monoclinic zirconium dioxide, interstitial nitrogen, charge -2, spin 1/2, about C1 symmetry, nucleus: Zr with 7 O at 2.08 to 2.40 Å and 1 N at 2.12 Å, 2.12 Å from the atom with the most spin / hybrid DFT (HSE06) (remark: this charge is never the stable one) / quadrupole coupling eQVzz/h of ⁹¹Zr 31.3 MHz / field-gradient asymmetry η 0.28 / net spin on the atom (in its Voronoi cell) -0.018 electrons / net s spin on the atom (in its PAW sphere) -0.003 electrons / net p spin on the atom (in its PAW sphere) -0.001 electrons / net d spin on the atom (in its PAW sphere) -0.016 electrons